formula; theory; remark; Allen-Feldman thermal conductivity at 300 K [W/(m K)]; thermal diffusivity at 300 K [mm²/s]
amorphous HfO2-ZrO2-Lu2O3-TiO2 (30.9 mol% ZrO2, 8.5 mol% TiO2 and 6.4 mol% Lu2O3, balance HfO2); r2SCAN+rVV10; "a learned potential made the glass; this method failed its lab check; its conductivities tend to be low"; 0.864; 0.341
amorphous In0.71Ga0.23Sn0.06O1.53; r2SCAN+rVV10; "a learned potential made the glass; this method failed its lab check; its conductivities tend to be low"; 0.790; 0.314
amorphous GeO2/Ga2O3-doped SnO2 (16.1 mol% GeO2 and 7.5 mol% Ga2O3); r2SCAN+rVV10; "a learned potential made the glass; this method failed its lab check; its conductivities tend to be low"; 0.763; 0.315
amorphous GeO2-Nb2O5-SiO2 (28.6 mol% SiO2 and 19 mol% Nb2O5, balance GeO2); r2SCAN+rVV10; "a learned potential made the glass; the cells have voids; this method failed its lab check; its conductivities tend to be low"; 0.605; 0.335
amorphous Ga28Sb12Se60; r2SCAN+rVV10; "a learned potential made the glass; this method failed its lab check; its conductivities tend to be low"; 0.191; 0.135
amorphous Al0.69Hf0.31O1.2N0.3; r2SCAN+rVV10; "a learned potential made the glass; this method failed its lab check; its conductivities tend to be low"; 0.981; 0.397
amorphous Sb48Se47Ge5; r2SCAN+rVV10; "a learned potential made the glass; this method failed its lab check; its conductivities tend to be low"; 0.166; 0.127
amorphous As15Ge7Se78; r2SCAN+rVV10; "a learned potential made the glass; this method failed its lab check; its conductivities tend to be low"; 0.136; 0.105
amorphous B2O3-doped SiO2 (3.1 mol% B2O3); r2SCAN+rVV10; "a learned potential made the glass; this method failed its lab check; its conductivities tend to be low"; 0.947; 0.581
amorphous In2O3-SnO2-Al2O3 (38.8 mol% In2O3 and 16.3 mol% Al2O3, balance SnO2); r2SCAN+rVV10; "a learned potential made the glass; this method failed its lab check; its conductivities tend to be low"; 0.795; 0.319
amorphous Si69Y31 oxynitride with 20% N; r2SCAN+rVV10; "a learned potential made the glass; this method failed its lab check; its conductivities tend to be low"; 0.812; 0.399
amorphous Zn72Al28 oxide; r2SCAN+rVV10; "a learned potential made the glass; this method failed its lab check; its conductivities tend to be low"; 0.747; 0.288